First-principles data

* N_O + H near the interface of amorphous Al2O3 on amorphous InGaZn4O7, z = 2.2 Å into amorphous InGaZn4O7, with z = 0 at interface 1: TASK (remark: one site in one model; one charge is only metastable; the glass itself may hold the carrier; the passivant doesn't stay bonded at the defect; includes a wider rearrangement of the stack; its depth differs with its charge; the same calculation in HSE06 missed its lab check) transition level above valence band of amorphous InGaZn4O7 (+3/+2) -0.24 eV